Computed values

## Co2Sc3Zn [P4/mmm]
PBEsol results
remark: without LO-TO splitting
top zone-centre optical mode: 284 1/cm

## Co3Cu3Pt [R3m]
MACE-MPA-0 (machine-learned potential) results
remark: without LO-TO splitting
top zone-centre optical mode: 239 1/cm

## Pd3Zr [I4/mmm]
SOGGA results
remark: without LO-TO splitting
top zone-centre optical mode: 192 1/cm

## ordered Ga0.8Al0.2Sb [I-4m2]
PBEsol results
remark: without LO-TO splitting
top zone-centre optical mode: 329 1/cm